Computed values

Within DFT-r2SCAN, the (111) facet of Sn1 Ta1 Ti2 (Fm-3m) is found to have a vacuum work function of 4.1 eV.
Within DFT-r2SCAN, In1 O4 V1 (P-1) is found to have a mass density of 5.61 g/cm3 and an E_coh of 5.30 eV per atom. Experiment gives In1 O4 V1 (phase not stated) a density of 4.61 g/cm³ (crystalline phase).
Within diffusion Monte Carlo on cohesion (with LDA's fixed nodes), Se1 Si1 (Cmc2_1) is found to have a cohesive energy E_coh from diffusion quantum Monte Carlo of 3.968 eV per atom.
Zr3IrN (Cmcm) was studied in DFT-r2SCAN, where its net spin moment equals 0.0 μB per atom.
Within DFT-HSE06, O6 Sr3 V1 (Cm) is found to have a theoretical energy band gap of 2.5 eV.
Within r2SCAN+rVV10, the (100) facet of As1 In1 Se1 Zn1 (P-4m2) (remark: may be polar) is found to have an E_surf of 0.7 J/m2.
Fe1 Sb2 (Pnnm) was studied in DFT-r2SCAN, where its largest site-resolved magnetic moment equals 2.03 μB, its saturation magnetisation μ_0M_s equals 0.00 T and its spin polarization ratio at the Fermi energy (absolute value) equals 0.00 %.
Ge1 Si2 Sr2 Zn1 (P6_3/mmc) was studied in DFT-r2SCAN, where its compression modulus equals 54 GPa.